Simulation summary

With rev-vdW-DF2, we obtain for the formation of OH* and H* from H2O* on the Al/Rh-terminated RhAl(110) slab with AlCl preadsorbed at a surface density of 3.0 nm⁻² (A = 1.01 nm²) (remark: this method missed its lab check on clean surfaces' barriers; the search may have missed a lower arrangement of the layer) an activation barrier from the adsorbed reactant of 0.68 eV, a reverse activation barrier from the separately adsorbed products of 1.05 eV and an energy of the transition state less that on the clean surface, both relative to the gas of 0.00 eV.
Calculations on W on Ga's site in zinc-blende GaAs (F-43m) (charge 0, spin 1/2, about D2d symmetry, nucleus: Ga with 4 As at 2.45 to 2.47 Å, 4.02 Å from the atom with the most spin, mean of 4 alike) with DD-PBE0 on HSE06 geometries (remark: the ground state is unsure) yield a net spin on the atom (in its Voronoi cell) of 0.024 electrons.
Calculations on Sn incorporated on the Si sublattice (SnSi) in tantalum disilicide (P6222) (element-rich limits at μi = μi(pure element) or where a vacancy formation energy reaches zero, other compounds neglected) with RPBE on r2SCAN geometries (remark: not checked against measurements) yield a solution energy (Ta-rich, Sn from bulk Sn) of 1.10 eV and a solution energy (Si-rich, Sn from bulk Sn) of 1.77 eV.
With DFT-r2SCAN, we obtain for the 12 O atoms (those within 4 Å of the defect) at an O vacancy holding one H (charge +1; as H on metal; the missing O was bonded to 3 Ga; nearest metals Ga at 1.7 Å, Ga at 1.8 Å, Ga at 2.6 Å, Ga at 3.3 Å and Ga at 3.4 Å) in gallium zinc oxide (amorphous, 5 Ga per 1 Zn) (remark: not checked against measurements; a learned potential made the glass; includes a lasting rearrangement of the glass; without the cell's charged background, about 0.2 eV higher per unit of positive charge) a mean initial-state O 1s binding-energy shift (relative to the same atoms without the defect) of 0.16 eV.
Calculations on an O atom (bonded to 1 In and 2 Ga; 2.97 Å from the defect) at an O vacancy holding one H (charge -1; as H on metal; the missing O was bonded to 1 In and 2 Ga; nearest metals In at 1.9 Å, Ga at 2.0 Å, Ga at 2.8 Å, Ga at 3.5 Å and Ga at 3.6 Å) in indium gallium oxide (amorphous, 1 In per 5 Ga) with LAK on r2SCAN geometries (remark: such values missed their lab check; a learned potential made the glass; it may ionize in a larger cell; metals trap two of the electrons, and in HSE06 such forms are almost never as stable as charge +1) yield a quadrupole coupling C_Q of ¹⁷O of 4.13 MHz.
With DFT-HSE06, we obtain for a substitutional Y impurity (YC) in cubic diamond (carbon) (charge +2, spin 3/2, about C3v symmetry, nucleus: C with 4 C at 1.52 to 1.54 Å, 3.62 Å from the atom with the most spin, mean of 3 alike) (remark: the ground state is unsure) an isotropic ¹³C hyperfine coupling a of 4.13 MHz, an axial ¹³C hyperfine coupling b (A∥ = a + 2b) of 0.76 MHz, a net spin on the atom (in its Voronoi cell) of 0.015 electrons, a net s spin on the atom (in its PAW sphere) of 0.002 electrons and a net p spin on the atom (in its PAW sphere) of 0.010 electrons.
With LAK on r2SCAN geometries, we obtain for an O atom (of a hydroxyl; neighbours Zn at 2.01 Å (which has 4 O), Zn at 2.08 Å (4 O), Zn at 2.14 Å (5 O); H at 0.974 Å; 0.97 Å from the defect) at interstitial H (charge +1; as a hydroxyl; nearest metals Zn at 2.5 Å, Zn at 2.5 Å, Zn at 2.5 Å, Zn at 2.6 Å and Zn at 2.8 Å) in amorphous In-Ga-Zn oxide (In:Ga:Zn = 5:1:6) (remark: such values missed their lab check; a learned potential made the glass; includes a lasting rearrangement of the glass) a quadrupole coupling C_Q of ¹⁷O of -5.82 MHz and a field-gradient asymmetry η of 0.16.
Calculations on the Au interstitial (Au_i) in wurtzite cadmium monosulfide with DFT-HSE06 (remark: a lower state may be missing; this method missed its lab check) yield a highest stable charge of 1 e and a lowest stable charge of 0.00 e.
Calculations on InSb (space group F-43m) doped with 9.0×10²⁰ cm⁻³ Si occupying 6.25% of the In sublattice (periodic dopant array, charge state q = 0, cell fixed to the undoped r2SCAN+rVV10 lattice, no SOC) with DFT-r2SCAN (remark: not checked against measurements) yield a theoretical band gap of the undoped host of 0.106 eV.
Calculations on Sr on Hf's site next to Y on Hf's site in HfZrO4 (Pc) (polar orthorhombic phase, Hf and Zr in alternate (001) planes, charge 0, spin 1/2, about C1 symmetry) with DD-PBE0 on HSE06 geometries (remark: a lower, rearranged state exists) yield a net spin on all the Hf atoms of -0.01 electrons, a net spin on all the O atoms of 1.04 electrons, a net spin on all the Sr atoms of 0.00 electrons, a net spin on all the Y atoms of 0.00 electrons and a net spin on all the Zr atoms of -0.03 electrons.
Calculations on the recoil ejection of Cl from the surface of H-passivated Si(111) (initially one H per top-layer Si) with HCl added at a coverage of 3.5 nm⁻² (kick along the outward normal to the Cl atom, which has 1 Cl-Si bond to the surface and is outermost, 1.15 nm² cell at 0 K, one trajectory after a recoil of 4.271 eV, the departing fragment being the kicked atoms with any ligands that hung on them, less any that have broken away) with r2SCAN molecular dynamics yield a greatest force pulling the departing fragment back of 2.69 eV/Å and a rise of the departing fragment at the greatest force of 1.72 Å.
With transition-state theory with Eckart tunneling on r2SCAN-D4//ωB97X-D3(BJ), we obtain for the gas-phase reaction Ru(C2H5)Cp(CO)2 + Si(NH2)4 → Ru(C2H5)(NH2)(CO)2 + Si(NH2)3(cyclo[CHCHCHCHCH]) (second reactant: a molecular model of an amino group; surface modeled: silicon nitride) (remark: not checked against measurements; in ωB97M-V at 300 °C it's limited by the products' separation, so only an upper bound; another of the model's groups binds in the highest saddle, which may lie too low) a log10 of the rate constant in cm³ molecule⁻¹ s⁻¹ (100 °C, high-pressure limit) of -40.0, a log10 of the rate constant in cm³ molecule⁻¹ s⁻¹ (200 °C, high-pressure limit) of -33.1, a log10 of the rate constant in cm³ molecule⁻¹ s⁻¹ (300 °C, high-pressure limit) of -29.3 and a log10 of the rate constant in cm³ molecule⁻¹ s⁻¹ (400 °C, high-pressure limit) of -27.3.
Calculations on an O atom (bonded to 3 Ga; 2.54 Å from the defect) at an O vacancy (charge +2; the missing O was bonded to 3 Ga; nearest metals Ga at 1.4 Å, Ga at 2.0 Å, Ga at 2.3 Å, Ga at 2.7 Å and Ga at 3.3 Å) in a-Ga2O3 with LAK on r2SCAN geometries (remark: such values missed their lab check; a learned potential made the glass; the sign means little, as η is near 1) yield a quadrupole coupling C_Q of ¹⁷O of 4.79 MHz.
Calculations on gaseous ZnMe(SiH3) (name: methyl(silyl)zinc) with G0W0@ωB97X-D3(BJ)//ωB97X-D3(BJ) yield a binding energy of occupied level 1 (counted from the highest, with levels of like energy grouped) of 9.2 eV.
Calculations on a single adatom of W on Cu(111) with one quarter of its top-layer sites taken by Pb with transition-state theory on PBEsol with r2SCAN+rVV10's prefactor (remark: not checked against measurements; the adatom is metastable, as it's lower once it enters or rearranges the surface; functionals disagree on its spin; the added element's arrangement is assumed) yield a rate per path of hopping in the easiest direction (25 °C) of 0.00096 s⁻¹, a rate per path of hopping in the easiest direction (100 °C) of 1.2 s⁻¹, a rate per path of hopping in the easiest direction (250 °C) of 4100 s⁻¹ and a rate per path of hopping in the easiest direction (400 °C) of 380000 s⁻¹.
Calculations on the O–Si complex (ON–SiAl) in aluminium nitride (charge +1, spin 1/2, about Cs symmetry, nucleus: Al with 1 O at 1.82 Å and 3 N at 1.86 to 1.89 Å, 3.35 Å from the atom with the most spin, mean of 2 alike) with DFT-HSE06 (remark: this charge is never the stable one; the isotropic part lacks core polarization) yield an isotropic ²⁷Al hyperfine coupling a of -4.34 MHz and an axial ²⁷Al hyperfine coupling b (A∥ = a + 2b) of 0.88 MHz.
Calculations on intergranular phosphorus diffusion along the Σ3(112)[1-10] symmetrical tilt boundary in fcc rhodium with RPBE (remark: the same calculation in r2SCAN missed its lab check) yield an energy of the substitutional P above the most stable state of P there of 0.70 eV, an energy of the pair of substitutional P and a vacancy on Rh sites above the most stable state of P there of 1.59 eV and an energy of the P interstitial or interstitialcy above the most stable state of P there of 0.00 eV.
Calculations on a C vacancy near the interface of SiO2 on the polar faces of 4H-SiC (model 3) (SiC side of interface 1 between Si-face 4H-SiC(0001) and SiO2, depth 1.2 Å, site with bonds to 4 Si) with DFT-HSE06 (remark: one site in one model; not converged with the cell's size; this method missed its lab check; includes rebonding) yield a vertical level above valence band of 4H-SiC (charge -1 to -2) of 3.61 eV, a relaxation energy after the vertical transition (charge -1 to -2) of 0.74 eV, a vertical level above valence band of 4H-SiC (charge -2 to -1) of 2.04 eV, a relaxation energy after the vertical transition (charge -2 to -1) of 0.84 eV and a mass-weighted displacement ΔQ between the charge states (-1/-2) of 3.4 amu^½ Å.
With PBEsol on r2SCAN geometries, we obtain for amorphous Ta4N with one added Hf atom (relaxation started from the biggest holes in the network, averaged over sites) (remark: not checked against measurements; a learned potential made the glass) a solution energy (against bulk Hf) of -0.02 eV.
Calculations on Zr adatom on free-standing 1H-MoTe2 monolayer with a Mo monovacancy (at the minimum-energy position) with r2SCAN+rVV10 yield a distance from the sheet's mid-plane of 0.00 Å, a Bader charge of Zr of 1.61 e, a Hirshfeld moment of Zr of 0.13 μB, a net spin moment of 2 μB and a shortest Zr-Te distance of 2.84 Å.
Calculations on decohesion at a (100) layer of tungsten atoms substituting for titanium in titanium(III) nitride (Fm-3m) (1 W per 4 primitive 2D cells (2.79 nm⁻²), neutral cell, cleavage plane between layers 2.12 Å apart, both faces expose Ti and N) with DFT-r2SCAN (remark: not checked against measurements) yield a change in the relaxed work of separation per W atom (its segregation energy from the crystal to the new surface, negative if it embrittles) of -0.15 eV, a relative change in the relaxed work of separation (from the pure crystal's) of -2.2 % and a relaxed work of separation (both faces together) of 2.89 J/m².
With TASK on r2SCAN+rVV10 geometries, we obtain for hexagonal 2H-MoSe2 (P63/mmc) with Mo sites 4.17% occupied by Tc (6.7×10²⁰ dopants/cm³) (bulk, supercell with neutral dopants, fixed undoped r2SCAN+rVV10 lattice, Wyckoff site symmetry mm2, spin-orbit coupling omitted) (remark: not checked against measurements; another form is close in energy, and other methods may prefer it; one dopant per cell can't show mixed charge states) a number of free carriers per dopant in the host's bands of 0.00.
With LDA on r2SCAN+rVV10 geometries, we obtain for a substrate-free ZrO2 film 6 cation layers thick, cut parallel to the (-111) plane of the monoclinic P21/c crystal (2×1 surface cell, unpassivated surfaces, 2 Al_Zr and 1 V_O per 89 Å² supercell, dopants in the first (outermost) cation layer) (remark: not checked against measurements) a solution energy (taking up corundum and giving off monoclinic ZrO2) of 0.825 eV per Al and a change on doping in the vacuum-level step (face near the dopants minus far face) of -0.36 eV.
Calculations on an ordered monolayer of the amine C4H11N (R-NH2 → RNH2*, R = butyl) on clean rutile SnO2 (110) surface (surface density 2.33 molecules per nm², 1 in each cell) with rev-vdW-DF2 (remark: not checked against measurements; sensitive to the slab's thickness) yield a reaction energy per molecule (from the uncoated surface and the gas, negative if favourable) of -2.14 eV and a reaction energy per area (from the uncoated surface and the gas, negative if favourable) of -5.0 eV/nm².
With HSE06 on r2SCAN geometries, we obtain for N-site-doped AlN (P63mc, [P]/([P]+[N]) = 2.78%, N_P = 1.3×10²¹ cm⁻³) (periodic dopants in the neutral charge state, lattice vectors of the r2SCAN-relaxed undoped host, spin-orbit effects omitted) (remark: not checked against measurements) a band velocity relative to the undoped band's (corrected for the array's band folding, conduction band, at the level that one electron per dopant would reach) of 0.98, a spectral weight kept by the unfolded band (conduction band, at the level that one electron per dopant would reach) of 84 %, a share of the band on P (conduction band, at the level that one electron per dopant would reach) of 2.0 % and a share of the band on the replaced atom before doping (conduction band, at the level that one electron per dopant would reach) of 0.9 %.
With DFT-r2SCAN, we obtain for B incorporated on the Mg sublattice (BMg) in magnesium monoxide (charge +1, C3v symmetry, local vibrational mode: the highest of 3, 2-fold degenerate) a share of the mode's kinetic energy (on the defect's B) of 0.74, a share of the mode's kinetic energy (on an O 1.41 Å from the defect's B, the highest in share of 3 such) of 0.08, a share of the mode's kinetic energy (on an O 1.41 Å from the defect's B, the 2nd highest in share of 3 such) of 0.08 and a share of the mode's kinetic energy (on an O 1.41 Å from the defect's B, the 3rd highest in share of 3 such) of 0.07.
Calculations on a freestanding (101)-oriented HfO2 thin film 8 cation layers thick, cut from the ferroelectric orthorhombic Pca2_1 phase (c as the polar axis, 1 O removed from each side per 36 Å² cell, 2 F added for every O removed) with one-shot HSE06 on r2SCAN+rVV10 orbitals and geometries (remark: not checked against measurements; includes the effect of the field from its faces' net charge; the bare film is only metastable; it may have no barrier to the lower form; only metastable) yield an energy change from the bare film (per O replaced by 2 F, taking up HF and giving off H2O, negative if favorable) of -3.244 eV.
Calculations on germanium(II) telluride (R3m) (polar rhombohedral structure, in uniaxial strain normal to (10-10), lateral lattice held) with DFT-r2SCAN yield a lowest phonon frequency (over a small supercell's wavevectors without the translations, negative if imaginary, at 3% tensile strain) of 1.28 THz.
With r2SCAN+rVV10//rev-vdW-DF2, we obtain for the reaction CH3CH2I* → CH3CHI* + H* on Mo(110) precovered with 5.3 Br per nm² (1.12 nm² cell) (remark: the same calculation in rev-vdW-DF2 missed its lab check on clean surfaces' barriers; the layer rearranges into a higher form than its reference, and a lower one may exist; the path may rise further; any barrier to entering the layer is left out; only an estimate, as no saddle converged; further bonds break past the saddle; the top lies below the separated reactants or products) an energy of the transition state relative to the gas-phase reactant of -0.67 eV.
Calculations on a lone Au adatom at a step of Nb(110) whose edge runs along a close-packed row with transition-state theory on r2SCAN+rVV10 with PBEsol's prefactor (remark: this method missed its lab check on barriers; the program warned about an electronic state; the slab's magnetism may be an artefact; the prefactor is assumed, and may be tenfold off) yield a rate per path of descending the step by exchange (25 °C) of 0.12 s⁻¹, a rate per path of descending the step by exchange (100 °C) of 47 s⁻¹, a rate per path of descending the step by exchange (250 °C) of 41000 s⁻¹ and a rate per path of descending the step by exchange (400 °C) of 1.7e+06 s⁻¹.
With HSE06 on r2SCAN geometries, we obtain for a Zn atom (bonded to 4 O; 3.66 Å from the defect) at an O vacancy (charge 0; the missing O was bonded to 1 Ga and 3 Zn; nearest metals Ga at 1.5 Å, Zn at 1.6 Å, Zn at 2.7 Å, Zn at 2.8 Å and Zn at 3.1 Å) in gallium zinc oxide (amorphous, 1 Ga per 5 Zn) (remark: such values missed their lab check; a learned potential made the glass) a quadrupole coupling C_Q of ⁶⁷Zn of 17.6 MHz.
With LDA on r2SCAN+rVV10 geometries, we obtain for a ferroelectric Pca2_1 HfO2(111) film sandwiched between Ru(0001) electrodes under short-circuit conditions (6 cation planes thick, hcp Ru strained to fit the film, abrupt single-domain model, polarization counted from cubic fluorite, polarized from bottom to top, with one O vacancy just above cation plane 4 from the bottom (by its place in the cubic fluorite), on a site that is threefold in the bulk, one per 45 Å², neutral cell) (remark: not checked against measurements; the defect may be spread over several sites; includes a change in the film far from the defect) a vacancy formation energy (relative to O2 at 0 K, uncorrected) of 6.40 eV.